{"compound": "M-phase (P21/c) HfO2 (001) film with 6 layers of metal ions and vacuum on both sides", "system": "2x1 cell, bare film, Dy-doped at 2 Hf sites with 1 O vacancy, cell area 53 Å², dopants in the 2nd cation layer", "method": "r²SCAN on r²SCAN+rVV10 geometries", "remark": "not checked against measurements; includes a lasting rearrangement of the host", "solution energy per Dy from bixbyite-type (C-type) Dy2O3, precipitating monoclinic HfO2 [eV per Dy]": 0.505, "E_vac offset change vs. undoped film (dopant-side face − far face) [eV]": 0.62}